Computed values

Hf3Co2Si2Ge [Cmc21, no. 36] | r2SCAN | calculated VBM–CBM gap: 0.0 eV
CuSnSbSe3 [P21/m, no. 11] | HSE06 | calculated VBM–CBM gap: 0.7 eV
GaB3N2P2 [Cm, no. 8], B_Ga^{0} center (3-fold site), pure-element reservoirs, 32-atom supercell | PET-OMat-S (machine-learned potential) (remark: doubtful: it includes the strain energy of another functional's geometry) | E_form: -0.6 eV
Hf3S4Se2 [P31m, no. 157] | rev-vdW-DF2 | me*: 0.56 mₑ
Pt8Al, (100) film, about 8 Å thick ({110} on the underlying cubic axes), with Ni for the outermost Pt | PBEsol | DOS near EF (about ±0.2 eV): 1.380 states/eV per atom | spin polarisation in the vicinity of the Fermi level: -52.52 % | maximum atom-resolved spin moment: 0.712 Bohr magnetons
AgSnBi [F-43m, no. 216], Ca_Ag center, sublattice concentration 1/8 | PBEsol | energy of substitution: -0.6 eV
V4CrMn3(110) surface [P4/mmm, no. 123], slab thickness = 10.1 Å | PBEsol | workfunction: 4.8 eV
ScAuSnS2Se [Cmcm, no. 63], Pb_Au center, sublattice concentration 1/6 | PBEsol (remark: doubtful) | energy of substitution: 0.4 eV